First-principles data

amorphous InGaZnO4, Ga atom (bonded to 4 O at 1.82 to 1.92 Å), defect-free, quenched sample 5 by LAK on r²SCAN geometries (remark: such values missed their lab check; a learned potential made the glass) -> ⁷¹Ga QCC (C_Q) -19.3 MHz